Q: What does HSE06 ΔSCF on r2SCAN+rVV10 geometries give for a C atom (in C3H6O; bonded to O and 2 C, and to O of the surface) of reacted acetone (inserted into a surface Si-O bond) on a-SiO2 with OH coverage of 4.1 nm⁻² (at a coverage of 0.69/nm²) (remark: its lab check passed, but had no case like this; one small patch, and a learned potential made the glass; the surface is metastable, as it has a lower form; other products may be lower)?
A: The C 1s XPS binding energy referred to the vacuum level of the surface before adsorption and calibrated to a single measured peak is 294.52 eV.

Q: What does RPBE ΔSCF on r2SCAN+rVV10 geometries give for a C atom (in C4F3; bonded to F and C, and to 3 W of the surface) of reacted hexafluorobutadiene (split into 3 × F (on W) and C4F3 (on W)) on bare W(110) (coverage 0.88 per nm²) (remark: its lab check passed, but had no case like this; other products may be lower)?
A: The C 1s binding energy (referenced to the Fermi level, calibrated to one measured line) is 285.68 eV.

Q: What does PBEsol ΔSCF on r2SCAN+rVV10 geometries give for a C atom (in C3H9Si; bonded to 3 H and Si; one of 3 alike) of reacted SiMe3Cl (split into C3H9Si (on O) and Cl (on Ti)) on pristine (101) facet of anatase TiO2 (at a coverage of 0.86/nm²) (remark: its lab check passed, but had no case like this; other products may be lower)?
A: The C 1s XPS binding energy referred to the vacuum level of the surface before adsorption and calibrated to a single measured peak is 289.32 eV.

Task: estimate the PBEsol ΔSCF on r2SCAN+rVV10 geometries result for a C atom (in CH3Al; bonded to 3 H and Al) of the adsorbed product of the step AlMe2* → AlMe* + Me* (earlier: AlMe3 monomer dissociates at its bond to Me) on uncovered (110) face of molybdenum (at a coverage of 0.89/nm²) (remark: its lab check passed, but had no case like this; the product may have lower forms; a charge-transfer final state, so the main line may lie higher).
Answer: C 1s binding energy (referenced to the Fermi level, calibrated to one measured line) 283.65 eV

Q: What does r2SCAN ΔSCF on r2SCAN+rVV10 geometries give for a C atom (bonded to H and 3 C) of gaseous isobutane (gas phase, single molecule)?
A: The C 1s binding energy (referenced to the vacuum level, calibrated to one measured line) is 290.66 eV, the XPS chemical shift of C 1s vs. C bonded to 4 H in CH4(g) is -0.18 eV, the initial-state C 1s chemical shift referenced to C bonded to 4 H atoms in the free CH4 molecule is 0.65 eV and the final-state relaxation contribution to the C 1s chemical shift from carbon bonded to 4 hydrogen atoms in the free CH4 molecule is -0.83 eV.

Task: estimate the RPBE ΔSCF on r2SCAN+rVV10 geometries result for a C atom (bonded to H and 2 C, and to Si of the surface) of intact adsorbed MgCp2 on Si-terminated bare CoSi2(111) surface (outermost trilayer Si-Co-Si) (at a coverage of 0.91/nm²) (remark: its lab check passed, but had no case like this; partly dissociated, with a bond stretched by over 18%).
Answer: C 1s binding energy (referenced to the Fermi level, calibrated to one measured line) 284.37 eV

Q: What does r2SCAN ΔSCF on r2SCAN+rVV10 geometries give for a C atom (in C6H15O3Si; bonded to 3 H and C; one of 3 alike) of the adsorbed product of the step O-H* + Si(OEt)4 → O-Si(OEt)3* + EtOH on α-Al2O3 (0001) (hydroxylated, bridging OH: 15.3 nm⁻²) (at a coverage of 0.73/nm²) (remark: its lab check passed, but had no case like this; the product may have lower forms)?
A: The C 1s XPS binding energy referred to the vacuum level of the surface before adsorption and calibrated to a single measured peak is 289.88 eV.

Q: What does r2SCAN ΔSCF on r2SCAN+rVV10 geometries give for a C atom (bonded to H, 2 C and Zr; one of 5 alike) of intact adsorbed ZrCp(NMe2)3 on clean (100) surface of TiN (at a coverage of 0.86/nm²) (remark: its lab check passed, but had no case like this; the hole is probably overscreened in this small cell; a charge-transfer final state, so the main line may lie higher)?
A: The C 1s binding energy (referenced to the Fermi level, calibrated to one measured line) is 285.43 eV.

Q: What does PBEsol ΔSCF on r2SCAN+rVV10 geometries give for a C atom (in C7H20NSi, which has no bond to the surface; bonded to 3 H and Si; C-Si 1.85 Å; one of 2 alike) of reacted SiMe3(NEt2) (turned into C7H20NSi (with H from the slab, with no bond to the surface)) on H_fcc/Ru(0001) at θ_H = 1 (at a coverage of 0.99/nm²) (remark: its lab check passed, but had no case like this; other products may be lower; the hole is probably overscreened in this small cell; a charge-transfer final state, so the main line may lie higher)?
A: The C 1s binding energy (referenced to the Fermi level, calibrated to one measured line) is 285.41 eV.

Q: What does HSE06 ΔSCF on r2SCAN+rVV10 geometries give for a C atom (in CH3O3S, which has no bond to the surface; bonded to 3 H and S) of reacted MeSO3H (split into CH3O3S (with no bond to the surface) and H (on N)) on (0001) surface of β-Si3N4 with NH2 and NH coverages of 6.0 and 6.0 nm⁻² (at a coverage of 0.67/nm²) (remark: its lab check passed, but had no case like this; other products may be lower)?
A: The C 1s XPS binding energy referred to the vacuum level of the surface before adsorption and calibrated to a single measured peak is 289.61 eV.

Task: estimate the HSE06 ΔSCF on r2SCAN+rVV10 geometries result for a C atom (in C2H6Ga; bonded to 3 H and Ga; one of 2 alike) of reacted GaMe3 (split into C2H6ClGa (with Cl from the slab, with no bond to the surface) and CH3 (on Si)) on Si(100)-(2×1) with two Cl atoms per dimer, one at each end (at a coverage of 0.85/nm²) (remark: its lab check passed, but had no case like this; other products may be lower).
Answer: C 1s XPS binding energy referred to the vacuum level of the surface before adsorption and calibrated to a single measured peak 289.23 eV

Task: estimate the HSE06 ΔSCF on r2SCAN+rVV10 geometries result for a C atom (in C6H17HfN2; bonded to 3 H and C; one of 2 alike) of the adsorbed product of the step O-Hf(NEtMe)3* → O-HfH(NEtMe)2* + MeN=CHMe (earlier: Hf(NEtMe)4 binds at O-H and loses NEtMe as HNEtMe) on hydroxylated monoclinic HfO2(-111) surface (2.3 terminal OH/nm², 2.3 bridging OH/nm²) (at a coverage of 0.76/nm²) (remark: its lab check passed, but had no case like this; the product may have lower forms).
Answer: C 1s XPS binding energy referred to the vacuum level of the surface before adsorption and calibrated to a single measured peak 290.01 eV

Q: What does PBEsol ΔSCF on r2SCAN+rVV10 geometries give for a C atom (in CO; bonded to O, and to 3 Ta of the surface) of the adsorbed product of the step Ru(dmbd)(CO)3 → Ru(dmbd)(CO)2* + CO* (dmbd = 2,3-dimethylbutadiene) on uncovered (110) face of tantalum (at a coverage of 0.81/nm²) (remark: its lab check passed, but had no case like this; the product may have lower forms)?
A: The C 1s binding energy (referenced to the Fermi level, calibrated to one measured line) is 284.45 eV.

Task: estimate the PBEsol ΔSCF on r2SCAN+rVV10 geometries result for a C atom (bonded to H and 2 C, and to Rh of the surface; one of 2 alike) of intact adsorbed thiophene on uncovered (111) face of rhodium (at a coverage of 1.01/nm²) (remark: its lab check passed, but had no case like this; at best metastable, as a reacted form is lower).
Answer: C 1s binding energy (referenced to the Fermi level, calibrated to one measured line) 284.59 eV

Task: estimate the PBEsol ΔSCF on r2SCAN geometries result for the mean line of the regular C atoms inside the electrode in a stack of TaC–monoclinic HfO2–TaC junction with all three layers (001)-oriented (remark: one small model of the interface).
Answer: C 1s binding energy relative to the Fermi level, calibrated to one measured line 283.34 eV

Q: What does r2SCAN ΔSCF on r2SCAN+rVV10 geometries give for a C atom (bonded to O and Co; one of 2 alike) of intact adsorbed Co(CO)3(NO) on clean (110) surface of NiAl (at a coverage of 1.08/nm²) (remark: its lab check passed, but had no case like this)?
A: The C 1s binding energy (referenced to the Fermi level, calibrated to one measured line) is 286.37 eV.

Q: What does r2SCAN ΔSCF on r2SCAN+rVV10 geometries give for a C atom (bonded to O and 2 C; one of 2 alike) of gaseous (hexafluoroacetylacetonato)(vinyltrimethylsilane)copper (Cu(hfac)(vtms)) (gas phase, single molecule) (remark: its lab check passed, but lacked some of these elements)?
A: The C 1s binding energy (referenced to the vacuum level, calibrated to one measured line) is 293.28 eV, the XPS chemical shift of C 1s vs. C bonded to 4 H in CH4(g) is 2.44 eV, the initial-state C 1s chemical shift referenced to C bonded to 4 H atoms in the free CH4 molecule is 4.01 eV and the final-state relaxation contribution to the C 1s chemical shift from carbon bonded to 4 hydrogen atoms in the free CH4 molecule is -1.57 eV.

Q: What does PBEsol ΔSCF on r2SCAN+rVV10 geometries give for a C atom (bonded to H, N and C; one of 2 alike) of gaseous 1,4-di-tert-butyl-1,4-diazabutadiene (tBu-dad) (gas phase, single molecule)?
A: The C 1s binding energy (referenced to the vacuum level, calibrated to one measured line) is 291.15 eV and the XPS chemical shift of C 1s vs. C bonded to 4 H in CH4(g) is 0.31 eV.

Task: estimate the r2SCAN ΔSCF on r2SCAN+rVV10 geometries result for a C atom (bonded to 2 H, N and C) of gaseous (3-aminopropyl)triethoxysilane (APTES) (gas phase, single molecule).
Answer: C 1s binding energy (referenced to the vacuum level, calibrated to one measured line) 290.94 eV, XPS chemical shift of C 1s vs. C bonded to 4 H in CH4(g) 0.10 eV, initial-state C 1s chemical shift referenced to C bonded to 4 H atoms in the free CH4 molecule 0.94 eV and final-state relaxation contribution to the C 1s chemical shift from carbon bonded to 4 hydrogen atoms in the free CH4 molecule -0.84 eV

Q: What does PBEsol ΔSCF on r2SCAN+rVV10 geometries give for a C atom (bonded to 2 H, C and Al; one of 3 alike) of intact adsorbed AlEt3 on Ir(111) surface with a 1/4 ML (2×2) oxygen overlayer in fcc hollow sites (at a coverage of 0.98/nm²) (remark: its lab check passed, but had no case like this; at best metastable, as a reacted form is lower)?
A: The C 1s binding energy (referenced to the Fermi level, calibrated to one measured line) is 282.72 eV.

Task: estimate the HSE06 ΔSCF on r2SCAN+rVV10 geometries result for a C atom (bonded to 3 H and N; one of 4 alike) of gaseous bis(dimethylamino)dimethylsilane (SiMe2(NMe2)2) (gas phase, single molecule).
Answer: C 1s binding energy (referenced to the vacuum level, calibrated to one measured line) 291.01 eV and XPS chemical shift of C 1s vs. C bonded to 4 H in CH4(g) 0.17 eV

Q: What does PBEsol ΔSCF on r2SCAN+rVV10 geometries give for a C atom (bonded to 3 F and C; C-F 1.32 to 1.35 Å, C-C 1.54 Å) of gaseous hexafluoroacetylacetone (enol) (Hhfac) (gas phase, single molecule)?
A: The C 1s binding energy (referenced to the vacuum level, calibrated to one measured line) is 298.55 eV and the XPS chemical shift of C 1s vs. C bonded to 4 H in CH4(g) is 7.71 eV.

Task: estimate the r2SCAN ΔSCF on r2SCAN+rVV10 geometries result for a C atom (in C4H10Ga; bonded to 3 H and C; one of 2 alike) of reacted GaEt3 (split into C4H10Ga (on Si and Ti) and C2H5 (on Si and Ti)) on bare C54-TiSi2(001) (coverage 0.64 per nm²) (remark: its lab check passed, but had no case like this; the thin slab distorts; the surface is metastable, as it has a lower form; other products may be lower).
Answer: C 1s binding energy (referenced to the Fermi level, calibrated to one measured line) 285.29 eV

Q: What does HSE06 ΔSCF on r2SCAN+rVV10 geometries give for a C atom (in C6H6N; bonded to H and 2 C, and to Zr of the surface) of the adsorbed product of the step OH* + aniline → NHPh* + H2O on hydroxyl-covered monoclinic ZrO2(-111) with a bridging OH density of 4.5 × 10¹⁴ cm⁻² (at a coverage of 0.75/nm²) (remark: its lab check passed, but had no case like this; the product may have lower forms)?
A: The C 1s XPS binding energy referred to the vacuum level of the surface before adsorption and calibrated to a single measured peak is 288.51 eV.